First-principles data

Formula  Space group  Case  Functional  Remark  Result
Si2CGe  P3m1  -  PBE  -  unit-cell parameter a 3.487 Å; c-axis length 11.86 Å
(10-10) wurtzite GaN surface  -  slab thickness = 11.0 Å  LDA  doubtful: it includes the strain energy of another functional's geometry  surface formation energy 1.99 J/m2